Within B3LYP, Ge2HfN4 in Cc (+1.5% biaxial strain in the (100) plane) is found to have a calculated minimum direct band gap of 3.085 eV. Within HSE06@PBE, LaCsSb$_2$O$_7$ in P4/mmm is found to have a calculated minimum direct band gap of 1.898 eV. GeSi$_5$ in P3m1 (+2% equibiaxial strain in (0001)) was studied in HSE06@PBE, where its calculated minimum direct band gap equals 0.989 eV. Within DFT (PBE), LiI in Fm-3m is found to have a calculated minimum direct band gap of 4.495 eV. Experiment gives it a band gap of 6.1 eV (NaCl structure). Within DFT (PBE), a 2D slab of Hg$_2$In$_2$O$_5$ (mercury indium oxide) (remark: doubtful: the gap is so narrow that the bands may be crossed or inverted) is found to have a calculated minimum direct band gap of 0.132 eV. A 2D slab of NbWReS$_6$ (niobium tungsten rhenium sulfide) was studied in HSE06@PBE, where its calculated minimum direct band gap equals 1.884 eV. Within HSE06 hybrid DFT, SnPtS3Se in P3m1 is found to have a calculated minimum direct band gap of 2.029 eV. Within DFT (PBEsol), ZrGeSiN4 in Pm is found to have a calculated minimum direct band gap of 2.062 eV.